HSE06 run on Li2Ca2Br3Cl3 (space group P1) finished: ΔE_mix vs. R3c LiCaCl3 and R3c LiCaBr3 = 3.060 meV/atom